Calculated properties

Task: estimate the HSE12s result for Ag3Cu4 (No. 146).
Answer: N(E) within ~0.4 eV of E_F 0.227 states/eV per atom

Task: estimate the DFT (r2SCAN) result for the Pd_Fe⁰ defect in TiFePd4 (No. 65) (36-atom supercell) (remark: doubtful).
Answer: N(E) within ~0.4 eV of E_F 0.604 states/eV per atom, spin polarization near E_F -36.40 %, net spin magnetisation per cell 15.51 μ_B and max. atomic spin moment m_s 3.189 μ_B

Task: estimate the DFT (r2SCAN) result for the O_i⁰ defect in W2MnB2 (No. 127) (30-atom supercell) (remark: not the ground state).
Answer: N(E) within ~0.4 eV of E_F 0.389 states/eV per atom, spin polarization near E_F -6.55 %, net spin magnetisation per cell 12.87 μ_B and max. atomic spin moment m_s 2.364 μ_B

Q: What does DFT (r2SCAN) give for the Fe_Ag defect (site 1 of 2) in dhcp Ag (1 out of 36)?
A: The N(E) within ~0.4 eV of E_F is 0.309 states/eV per atom, the spin polarization near E_F is -8.82 % and the max. atomic spin moment m_s is 3.184 μ_B.

Q: What does DFT-PBEsol give for the Ge_As defect (site 3 of 3) in Ba2Au3CuAs4 (No. 21) (1 out of 12)?
A: The N(E) within ~0.4 eV of E_F is 0.357 states/eV per atom.

Q: What does hybrid DFT (HSE06) give for the Ir_Fe defect (next to 2 Fe and 6 Si) in Fe2Si (No. 164) (1 out of 24)?
A: The N(E) within ~0.4 eV of E_F is 0.369 states/eV per atom, the spin polarization near E_F is -24.83 %, the net spin magnetisation per cell is 51.2 μ_B and the max. atomic spin moment m_s is 3.021 μ_B.

Task: estimate the hybrid DFT (HSE06) result for Se substituting for S in Sc2S (P63mc) (1 in 8).
Answer: N(E) within ~0.4 eV of E_F 0.712 states/eV per atom

Task: estimate the BEEF-vdW result for the Ga_B defect in LaNi4B (No. 191) (1 out of 6).
Answer: N(E) within ~0.4 eV of E_F 0.601 states/eV per atom

Q: What does hybrid DFT (HSE06) give for the Mg_Ca defect in ordered Ba0.5Ca0.5PtGa (No. 164) (1 out of 4)?
A: The N(E) within ~0.4 eV of E_F is 0.485 states/eV per atom.

Task: estimate the DFT-PBEsol result for Zr substituting for La in orthorhombic LaFeO3 (Pnma) (1 in 8).
Answer: N(E) within ~0.4 eV of E_F 0.545 states/eV per atom, spin polarization near E_F -66.42 %, net spin magnetisation per cell 24.62 μ_B and max. atomic spin moment m_s 2.958 μ_B

Task: estimate the optPBE-vdW result for MgHf4Se8 (No. 166).
Answer: N(E) within ~0.4 eV of E_F 0.349 states/eV per atom

Task: estimate the DFT-PBEsol result for the Sb_Sn defect in ZrPt6Sn (No. 123) (1 out of 4).
Answer: N(E) within ~0.4 eV of E_F 0.332 states/eV per atom

Task: estimate the r²SCAN+SOC result for the Va_Rh⁰ defect in VRh3 (No. 194) (24-atom supercell).
Answer: N(E) within ~0.4 eV of E_F 0.815 states/eV per atom

Task: estimate the hybrid DFT (HSE06) result for the Pt_Ni defect in ZrNi4Cu (No. 216) (1 out of 16).
Answer: N(E) within ~0.4 eV of E_F 0.397 states/eV per atom

Q: What does DFT (r2SCAN) give for Ti8Ta2Al4C5Cl (No. 6) (close dopant pair)?
A: The N(E) within ~0.4 eV of E_F is 0.382 states/eV per atom.

Q: What does DFT-PBEsol give for the O_N defect in NbO-type MoN (1 out of 12)?
A: The N(E) within ~0.4 eV of E_F is 0.383 states/eV per atom.